Simulation summary

ZnGa7Al4 (P-1) by r2SCAN => electric field gradient V_zz at Zn 1.14 ×10²¹ V/m², η_Q(Zn) 0.59, Zn quadrupolar coupling constant C_Q (absolute value) 3.35 MHz, frequency of the uppermost Zn NQR line 0.949 MHz
K2GePoO6 (R3) by r2SCAN => electric field gradient V_zz at Ge -0.049 ×10²¹ V/m², η_Q(Ge) 0.00, Ge quadrupolar coupling constant C_Q (absolute value) 0.230 MHz, frequency of the uppermost Ge NQR line 0.038 MHz, electric field gradient V_zz at Po 5.71 ×10²¹ V/m², η_Q(Po) 0.00